Simulation summary

crystal; symmetry; case; theory; remark; result
reaction C2* → 2 C* on Si-terminated HfSi(210) (axes b < c < a); -; -; r²SCAN+rVV10//rev-vdW-DF2; "not checked against measurements; the surface itself rearranges"; reaction energy for separately adsorbed reactants and products 1.53 eV
lone tantalum adatom on suspended monolayer 1H-MoS₂ with one oxygen dopant replacing an S atom of the upper face; -; -; r²SCAN+rVV10; "this method missed its lab check; a lower state that displaces an atom of the sheet isn't counted"; "binding energy at the most stable site, relative to the free atom (positive = bound) 4.97 eV; energy of the Ta atom at its global minimum site, bulk Ta as reference 3.33 eV; most favorable site energy, adatom on the perfect sheet as reference -1.85 eV"
amorphous InGaZnO4 (cooled at 3 K/ps); -; 24 Ga atoms, defect-free, quenched sample 3; r2SCAN; "not checked against measurements; a learned potential made the glass"; "σ of the initial-state Ga 1s CLS over atoms 0.28 eV; minimum minus mean Ga 1s binding energy in the initial-state approximation -0.60 eV; maximum initial-state Ga 1s binding-energy shift relative to the mean over these atoms 0.64 eV"
rutile TiO₂ with 1 Sr_Ti and 2 H_i per 16-f.u. cell; -; lowest arrangement found, stress-free, space group P1; r²SCAN+rVV10; "not checked against measurements; the rutile cell can't hold a distortion that may lower it"; "O weight at the valence band maximum (VBM) 0.98; Ti contribution to the conduction band minimum 0.95; O contribution to the conduction band minimum 0.05"
gaseous Mo(cod)(CO)4; -; name: tetracarbonyl(1,5-cyclooctadiene)molybdenum; ωB97M-V without VV10//ωB97X-D3(BJ); -; μ_tot 4.77 D
clean RuAl(110); -; "surface Ru atom (bonded to 6 Al and 4 Ru, and to O of the adsorbate; 0.1 Å above the adsorbate-free surface's top heavy atom) beside intact adsorbed WOCl4, coverage 1.00 per nm²"; r²SCAN on r²SCAN+rVV10 geometries; at best metastable, as a reacted form is lower; "Bader charge on Ru in the ground state -1.47 e; Bader charge of Ru with the core hole (hole charge included) -1.34 e"
magnesium–selenium neutral-atom pair in isolation; -; lowest electronic state found, spin-unrestricted; scalar-relativistic MP2; unlike r2SCAN's; net number of unpaired electrons at 0.3 Å 0.00
gas-phase dissociative electron attachment e⁻ + SnMe(CF3) → Sn(CF3) + CH3⁻; -; -; r²SCAN-D4//ωB97X-D3(BJ); not checked against measurements; thermochemical threshold at 0 K 2.36 eV
interstitial hydrogen close to the interface between Al₂O₃ and GaN(0001); -; 0.8 Å into the GaN from interface 2, the N face, (000-1), of GaN against Al2O3, bonded to 1 N at charge +1, bonded to 3 Al at charge -1; HSE06; "one site in one model; one charge is only metastable; the H stays a proton, with its electrons on the stack's own atoms; this method missed its lab check; includes rebonding"; "position of the vertical 0 → +1 level above the top of the valence band of GaN 2.52 eV; structural relaxation energy after vertical charging, q = 0 to q = +1 2.03 eV; 1D configuration coordinate offset ΔQ, charge states +1/0 6.0 amu^½ Å"
gas-phase reaction MoOF4 + cyclo[OSiH2OSiH2] → MoO(OSiH2OSiH2F)F3; -; "second reactant: a molecular model of a siloxane ring of two Si; surface modeled: silica"; r²SCAN-D4//ωB97X-D3(BJ); not checked against measurements; activation enthalpy at 298 K relative to the separated reactants on the singlet surface -29.9 kJ mol⁻¹
sigma-3 asymmetric tilt grain boundary (554̄)/(1̄1̄8) with tilt axis [11̄0] in fcc Cu; -; -; PBEsol + Landauer transport; the same calculation in r2SCAN missed its lab check; "specific resistance 0.118 fΩ m²; average electron reflection coefficient, incident from the (554̄) grain 11.3 %; average electron reflection coefficient, incident from the (1̄1̄8) grain 12.1 %; G/A (Landauer) 0.9888 ×10¹⁵ S/m²"
gas-phase reaction BH2(NHtBu) → BH + tBuNH2; -; -; ωB97M-V//PBE0-D3(BJ); "not checked against measurements; the saddle lies below the separated products; the program warned about an electronic state"; "one-step enthalpic barrier at 298 K 433.3 kJ mol⁻¹; single-step barrier height in Gibbs free energy at 298 K and 1 bar 431 kJ mol⁻¹; single-step barrier height in Gibbs free energy at 500 K and 1 bar 429 kJ mol⁻¹; single-step barrier height in Gibbs free energy at 700 K and 1 bar 427 kJ mol⁻¹"
added Ru atom in a-Ta₅₀Si₂₀N₃₀; -; relaxed from the largest voids, mean over sites; r2SCAN; "this method missed its lab check; a learned potential made the glass; single hops understate the barrier to diffusion"; "E_m of the easiest single hop 1.27 eV; E_sol at the saddle point of the easiest hop, referenced to bulk Ru 1.09 eV"
a-Si₃N₄ with 4.3 NH₂/nm² and 4.3 NH/nm²; -; bis(diethylamino)silane adsorbed, 2.33 nm² cell, gas at 10 Pa; transition-state theory on optB88-vdW//r²SCAN+rVV10; "not checked against measurements; one patch of a glass that a learned potential made; the slab has a lower form"; log10 of the equilibrium fractional coverage of the molecular (non-dissociated) precursor state at 250 °C, ignoring its reactions -4.9
CoSi₂; Fm3̄m, No. 225; freestanding (111) thin film (t = 1.23 nm), 12 atomic layers, both faces Si-terminated and cut 0.77 Å above the next Co layer, with 8.2 H atoms/nm² adsorbed in an ordered layer on the top face; RPBE on rescaled r²SCAN geometries; this method missed its lab check on elements' work functions; electron work function W, mean of the top and bottom sides 4.56 eV
Si-substituted Pca2₁ ZrO₂, 6.25% of cation sites; -; (111) film at +1% biaxial strain, one quasi-random Zr30Si2O64 cell; r²SCAN+rVV10; "not checked against measurements; the polar phase is strongly distorted"; "direction-averaged clamped-strain static permittivity 27.6; ε_⊥ (static, normal to the film plane, fixed strain) 27.7; average ion-clamped dielectric constant ε_∞ 4.92; long-axis (a) static dielectric constant, strain-clamped 20.3; ε_b at fixed strain (static) 30.7; κ along the polar axis c (static, fixed strain) 31.6"
SiH₃I/Mo₃Si(110) (Si-terminated); -; -; detailed balance with unit sticking on RPBE//rev-vdW-DF2; "the same calculation in rev-vdW-DF2 missed its lab check on binding energies; some starts fell apart, so it may be short-lived"; "log10 of the thermal desorption rate constant k_des in s⁻¹ at 200 °C 7.4; log10 of the thermal desorption rate constant k_des in s⁻¹ at 300 °C 9.0; log10 of the thermal desorption rate constant k_des in s⁻¹ at 400 °C 10.2"
V_O–H complex near the a-HfO₂/a-InGaZnO₄ interface; -; 1.9 Å into the amorphous HfO2 from interface 1; r2SCAN; "one site in one model; includes a wider rearrangement of the stack; a lower structure may be missing; the passivant doesn't stay bonded at the defect; not checked against measurements"; energy change on passivation, atoms exchanged with H₂ molecules, Fermi level at midgap of amorphous InGaZnO₄ (negative if exothermic) -2.50 eV
the gas-phase protolysis Co(CH2CHCH2)(CO)3 + HCOOH → Co(HCOO)(CO)3 + CH3CHCH2; -; -; transition-state theory with Eckart tunneling on r²SCAN-D4//ωB97X-D3(BJ); "the same calculation in ωB97M-V missed its lab check on rates; needs a change of spin, so may be far slower"; "log10(k_∞/cm³ molecule⁻¹ s⁻¹) at 100 °C on the triplet surface -31.4; log10(k_∞/cm³ molecule⁻¹ s⁻¹) at 200 °C on the triplet surface -27.5; log10(k_∞/cm³ molecule⁻¹ s⁻¹) at 300 °C on the triplet surface -24.8; log10(k_∞/cm³ molecule⁻¹ s⁻¹) at 400 °C on the triplet surface -23.0"
CH₂NCCH* + O* -> CHCNCH* + OH* on Ru (101̄1); -; -; optB88-vdW//rev-vdW-DF2; not checked against measurements; reaction energy for separately adsorbed reactants and products 0.73 eV
an isolated pair of neutral Mn and Cd atoms; -; lowest electronic state found, spin-unrestricted; scalar-relativistic MP2; unlike r2SCAN's; "net number of unpaired electrons at 1.4 Å 5; net number of unpaired electrons at 1.8 Å 7"
α-Al2O3; R-3c; Cl on O's site next to a vacancy of O, in its lowest form at each charge; HSE06; not checked against measurements; "formation enthalpy change ΔH_f of the defect (q = +1, E_F = E_VBM) at -1.5% hydrostatic volumetric strain 247 meV; formation enthalpy change ΔH_f of the defect (q = +1, E_F = E_VBM) at +1.5% hydrostatic volumetric strain -249 meV; strain-induced shift in formation energy under -2% in-plane biaxial strain on (001), q = +1, E_F = E_VBM 568 meV; strain-induced shift in formation energy under +2% in-plane biaxial strain on (001), q = +1, E_F = E_VBM -384 meV; formation enthalpy change of the defect in charge state +1 with uniaxial loading along [100] to -1% strain, preferred orientation, Fermi energy at the valence-band edge 68 meV; formation enthalpy change of the defect in charge state +1 with uniaxial loading along [100] to +1% strain, preferred orientation, Fermi energy at the valence-band edge -86 meV"
polar orthorhombic (Pca21) HfO2 with Si on 6.25% of the cation sites; -; (111) film at -1% biaxial strain, one quasi-random Hf30Si2O64 cell, uniform polarization reversal with the polar and spacer layers swapping roles; LDA; not checked against measurements; "energy of the polarization-reversed state with respect to the starting state, for a fixed dopant arrangement 0.0 meV per formula unit; P_s along c (ΔP/2) 42.2 μC cm⁻²"
gaseous BaCl2; -; name: barium dichloride; binary-encounter-Bethe (BEB) theory on Hartree-Fock orbitals with an ωB97M-V threshold; "not checked against measurements; too low, as an outer core shell is left out"; "electron-impact ionisation rate coefficient for Maxwellian electrons at kT = 2 eV 6.1e-16 m³/s; electron-impact ionisation rate coefficient for Maxwellian electrons at kT = 3 eV 4.5e-15 m³/s; electron-impact ionisation rate coefficient for Maxwellian electrons at kT = 5 eV 2.5e-14 m³/s; electron-impact ionisation rate coefficient for Maxwellian electrons at kT = 10 eV 1.1e-13 m³/s"